Calculated properties

HISS gives a vacant arsenic site near the boundary between the Al<sub>2</sub>O<sub>3</sub> overlayer and gallium-terminated GaAs(001) (7.6 Å into the GaAs from interface 1, the upper cation-terminated (001) face of GaAs against Al2O3, at a site bonded to 4 Ga) (remark: one site in one model; one charge is only metastable; the same calculation in HSE06 missed its lab check) a +2/+1 CTL relative to the GaAs VBM of -0.04 eV.